DFT results

Task: estimate the LDA result for TiPd2 in I4/mmm (+3% uniaxial strain along [100], other dimensions held).
Answer: near-Fermi-level density of states (DOS, window half-width ≈ 0.2 eV) 0.705 states/eV per atom and mean magnitude of the group velocity on the Fermi surface 3.194 10⁵ m/s